First-principles data

ZnSc₂Mg [Fm3̄m], (110)-oriented surface, film thickness 9.7 Å | r2SCAN | mean distance to the nearest neighbour: 2.895 Å | distance between the film's outermost nuclei: 8.627 Å | shortest distance between two atoms: 2.760 Å
Nb3Se2 [I4/mmm], sheet, 3 layers | r2SCAN+D3(BJ) | mean distance to the nearest neighbour: 2.704 Å | height between the outermost atoms: 22.41 Å | mean spacing of the layers: 8.424 Å